Calculated properties

H3CO–Si–CH2–Si–H dimer under +1.5% strain by DFT (PBE) -> destabilization energy from strain and crowding 0.19 eV per dimer, ionization energy 3.58 eV
ThLi2N2 (space group P-3m1) by r2SCAN meta-GGA -> net magnetization 0.0 μB/atom
SnSrCs3Cl7 (space group I4mm) by HSE06 hybrid DFT -> computed smallest valence-to-conduction band separation at the same k-point 2.19 eV
LaCo4B4 (space group P42/n), compare: mixture by DFT-LDA -> volume V calculated within the local density approximation (LDA) 10.10 Å³ per atom, LDA formation energy -0.521 eV per atom
threefold-coordinated oxygen vacancy adjacent to Sr in polar HfO2 at Δμ(O) = −4.5 eV by r²SCAN (Freysoldt) (remark: Fermi level 2 eV below the conduction edge) -> ΔEf 1.89 eV
Ga2Zr5Si (space group I4/mcm) by r2SCAN meta-GGA -> net magnetization 0.2 μB/atom
inverse perovskite InLa3O by r2SCAN meta-GGA -> E_form -1.6 eV per atom
Ir3Mn2Re (space group P4/mmm) by r2SCAN meta-GGA -> mean atomic volume 14 Å³ per atom